DFT results

We ran B3LYP-D4/C-PCM with no outer waters on the [Ce(C₄H₅O₆)(H₂O)₆]²⁺ complex in water (square antiprismatic, doublet, ligand bound by 1 alcohol OH and 1 carboxyl O, protonated at alcohol O, carboxyl O and coordinated alcohol O; ligand, in any protonation state: L-tartrate) and found that its bond distance between the cerium centre and the carboxyl O donor atom is 2.406 angstrom, its bond length between Ce and the ligand's alcohol OH is 2.597 angstrom, its shortest Ce–OH2 bond length is 2.550 angstrom and its longest Ce–OH2 bond length is 2.602 angstrom.